Calculated properties

monoclinic Zr₃TiSn₄O₁₂ (Pm) was studied in hybrid DFT (HSE06), where its theoretical band gap equals 3.48 eV. Within r²SCAN+rVV10, a (100)-oriented surface of rocksalt TiC (Fm3̄m) is found to have a work function of 4.67 eV. Measurements on it find a work function of 3.8 eV ((100) face).